compound  case  functional  remark  result
one Cl atom replacing one O atom in a-InGaZnO4 at a reduced density of 4.75 g/cm³  mean over sites  r²SCAN  a learned potential made the glass; not checked against measurements; the sites that gave a value needn't be typical  reaction energy of filling the O vacancy (negative if favourable) (from ½Cl2, charge 0 when empty and +1 when filled, Fermi level at the conduction band minimum) -2.14 eV; reaction energy of filling the O vacancy (negative if favourable) (from ½Cl2, charge +2 when empty and +1 when filled, Fermi level at the conduction band minimum) -2.58 eV
a-SiO2 with a surface OH coverage of 4.1 per nm²  reaction O-[C6H15Si]* + MoCl5 → O-MoCl4* + [C6H15Si]Cl at a full inhibitor layer of butyl(dimethylamino)dimethylsilane (bound by SiMe2(nBu)(NMe2) + H* → SiC6H15* + C2H7N; 2.1 per nm²), less one molecule per cell,, 1.45 nm² cell, gas at 10 Pa  transition-state theory on rev-vdW-DF2//r2SCAN+rVV10  not checked against measurements; one patch of a glass that a learned potential made; the slab has a lower form; with estimated vibrations  log10 of the net rate per site in s⁻¹, ignoring competing reactions (250 °C) -15.1; log10 of the net rate per site in s⁻¹, ignoring competing reactions (400 °C) -12.0; log10 of the net rate per site in s⁻¹, ignoring competing reactions (550 °C) -10.0